DFT results

With harmonic transition-state theory on rev-vdW-DF2, we obtain for the reaction Mo((CH3)3CN)2(N(CH3)2)2* → Mo(CH3C(CH2)(CH3)N)((CH3)3CN)(N(CH3)2)2* + H* on Mo(110) precovered with 9.1 NH per nm² (1.75 nm² cell) (remark: this method missed its lab check on clean surfaces' barriers; the layer rearranges into a higher form than its reference, and a lower one may exist; getting through the layer probably has a higher barrier; may be too fast, as any rise to the separated fragments isn't counted) a log10 of the reactive sticking probability at 300 °C, assuming no blocking by the layer of -7.0.
Calculations on the reaction HCOOH* → HCO* + OH* on Ru(10-15) precovered with 0.6 cymene per nm² (1.69 nm² cell, cymene: p-cymene) with harmonic transition-state theory on RPBE//rev-vdW-DF2 (remark: the search may have missed a lower arrangement of the layer; any barrier to entering the layer is left out) yield a log10 of the reactive sticking probability at 300 °C, assuming no blocking by the layer of -4.8.